Simulation summary

Within PBEsol, FeSr₂O₃Cl (#129) (uniaxial [110] strain of +1.5%) is found to have a ⟨ε_⊥⟩ of -0.416 %.

Within PBE+D3(BJ), ZrHf₂S₆ (#164) (uniaxial [11̄00] strain of +0.75%) is found to have a ⟨ε_⊥⟩ of -0.127 %.

lanthanum oxyselenide (#164) (uniaxial [0001] strain of +1%) was studied in PBEsol, where its ⟨ε_⊥⟩ equals -0.277 %.

AlIn₂YO₆ (#146) (uniaxial [0001] strain of +0.8%) was studied in r2SCAN, where its ⟨ε_⊥⟩ equals -0.195 %.

HgCdBr₂I₂ (#115) (uniaxial [110] strain of +1%) was studied in PBE+D3(BJ), where its ⟨ε_⊥⟩ equals -0.447 %.

Within PBE, AlRuLa₂O₆ (#87) (uniaxial [001] strain of -2.4%) is found to have a ⟨ε_⊥⟩ of 0.844 %.

Al₂GaInO₆ (#146) (uniaxial [0001] strain of -1.2%) was studied in PBEsol, where its ⟨ε_⊥⟩ equals 0.240 %.

Within LDA, lithium metathioborate (#156) (uniaxial [0001] strain of -1%) is found to have a ⟨ε_⊥⟩ of 0.134 %.

Within PBE, Ag8Cu7Al (P3m1) (+1.5% uniaxial strain along [11-20]) is found to have a ⟨ε_⊥⟩ of -0.566 %.

Within PBE, Pt₂Co₃Mn₃ (#99) (uniaxial [110] strain of +1.2%) (remark: not the ground state) is found to have a ⟨ε_⊥⟩ of -0.374 %.

AlGaO₃ (#161) (uniaxial [0001] strain of +1.6%) was studied in PBEsol, where its ⟨ε_⊥⟩ equals -0.321 %.

Zn₂Mg₅O₇ (#139) (uniaxial [001] strain of -1.2%) was studied in PBE, where its ⟨ε_⊥⟩ equals 0.367 %.

SnSiGe₂ (#156) (uniaxial [112̄0] strain of +1.2%) was studied in PBE, where its ⟨ε_⊥⟩ equals -0.238 %.

InGa2AlO6 (R3) (+3% uniaxial strain along [0001]) was studied in PBEsol, where its ⟨ε_⊥⟩ equals -0.621 %.

Within PBEsol, AlGaInSb₃ (#156) (uniaxial [11̄00] strain of +0.75%) is found to have a ⟨ε_⊥⟩ of -0.210 %.

Li₆O₂ClBr (#123) (uniaxial [001] strain of +1.2%) was studied in PBE, where its ⟨ε_⊥⟩ equals -0.313 %.

CdMgSSe (P3m1) (+1.5% uniaxial strain along [1-100]) was studied in PBE, where its ⟨ε_⊥⟩ equals -0.508 %.

Within rev-vdW-DF2, Bi₂Cd₂Te₅ (#164) (uniaxial [11̄00] strain of +0.75%) is found to have a ⟨ε_⊥⟩ of -0.270 %.

Within PBEsol, FeNi₃ (#166) (uniaxial [0001] strain of -2.4%) is found to have a ⟨ε_⊥⟩ of 0.568 %.

Within PBE, ZnTa2O6 (P42/mnm) (-0.8% uniaxial strain along [110]) is found to have a ⟨ε_⊥⟩ of 0.141 %.

Within r2SCAN, Mg2ZnO3 (P-3m1) (+1.6% uniaxial strain along [1-100]) is found to have a ⟨ε_⊥⟩ of -0.349 %.

TiCrN₂ (#123) (uniaxial [001] strain of +2.4%) was studied in PBEsol, where its ⟨ε_⊥⟩ equals -0.369 %.

Within PBEsol, In₃CuNi (#156) (uniaxial [11̄00] strain of -1.5%) is found to have a ⟨ε_⊥⟩ of 0.479 %.

Within PBE, rhombohedral barium metatitanate (uniaxial [0001] strain of -1%) is found to have a ⟨ε_⊥⟩ of 0.091 %.

yttrium monoaluminate (#155) (uniaxial [11̄00] strain of -1.2%) was studied in PBEsol, where its ⟨ε_⊥⟩ equals 0.423 %.

Within PBEsol, AuCuSn2 (P-3m1) (-3% uniaxial strain along [1-100]) is found to have a ⟨ε_⊥⟩ of 1.196 %.

Within PBEsol, AlSc₂N₃ (#164) (uniaxial [11̄00] strain of +3%) is found to have a ⟨ε_⊥⟩ of -0.584 %.

Ta₆ZrC₇ (#166) (uniaxial [0001] strain of -2%) was studied in PBEsol, where its ⟨ε_⊥⟩ equals 0.544 %.

Ti2WMoTe8 (P-6m2) (-0.8% uniaxial strain along [1-100]) was studied in rev-vdW-DF2, where its ⟨ε_⊥⟩ equals 0.239 %.

Within PBEsol, mercury(II) telluride (#154) (uniaxial [11̄00] strain of -2.25%) is found to have a ⟨ε_⊥⟩ of 0.736 %.

Within PBEsol, ScInN₂ (#156) (uniaxial [11̄00] strain of +1%) is found to have a ⟨ε_⊥⟩ of -0.398 %.

Within PBE, TaV2MoO6 (R3) (+1% uniaxial strain along [0001]) is found to have a ⟨ε_⊥⟩ of -0.438 %.